First-principles data

crystal, symmetry, case, functional, E_form [eV atom⁻¹]
ZnBeGe2N4, #82, -, hybrid DFT (HSE06), -0.42
Cs2GeTe4, #62, -, r²SCAN+rVV10, -0.73
Pr4SbTe3, #139, -, r²SCAN+rVV10, -1.67
Ca5Ni9As7, P-6, -, DFT (r2SCAN), -0.71
Sr2ZnP2, Cmc21, -, HSEsol, -1.06
wurtzite-stannite Li2CdGeS4, -, -, DFT (r2SCAN), -1.00
NbV5C3, C2/m, -, r²SCAN+rVV10, -0.48
PbMg8Cd7O16, #2, -, r²SCANh, -2.01
Sm2Te3, #62, -, DFT (r2SCAN), -1.70
Ba3InN, #221, NSP calculation, DFT (r2SCAN), -0.50
Ca5MnO6, #12, -, hybrid DFT (HSE06), -2.80
Li2Ag2Zn, R-3m, -, r²SCAN+rVV10, -0.15